DFT results

## H-covered Si(001)-2×1, neutral P atom on Si's site, 2.36 nm² cell
r2SCAN+rVV10 results
average P–host bond length in the topmost atomic layer: 2.33 angstrom
mean P–host bond length d_avg at a site in the second atomic layer: 2.34 angstrom
mean length of the P atom's bonds to the host (in the third atomic layer (between the dimer rows)): 2.38 Å
mean length of the P atom's bonds to the host (in the third atomic layer (under a dimer row)): 2.32 Å
mean length of the P atom's bonds to the host (in the fourth atomic layer (between the dimer rows)): 2.37 Å
mean length of the P atom's bonds to the host (in the fourth atomic layer (under a dimer row)): 2.32 Å

## H-covered 3C-SiC(001)-2×1, neutral P atom on Si's site, 1.52 nm² cell
r2SCAN+rVV10 results
remark: a carrier lies partly on the slab's underside
average P–host bond length in the topmost atomic layer: 2.33 angstrom
mean length of the P atom's bonds to the host (in the third atomic layer (between the dimer rows)): 1.82 Å
mean length of the P atom's bonds to the host (in the third atomic layer (under a dimer row)): 1.81 Å
mean length of the P atom's bonds to the host (in the ninth atomic layer): 1.82 Å
mean length of the P atom's bonds to the host (in the top atomic layer, without that site's H): 2.05 Å